Calculated properties

r2SCAN+rVV10 gives r-BN (space group R3m) (T = 600 K) a cubic forces at classical thermal displacements percent of harmonic of 13, a four phonon percent of heat carrying phonons scattering of 16 and a tunnelling percent of conductivity of 0.00.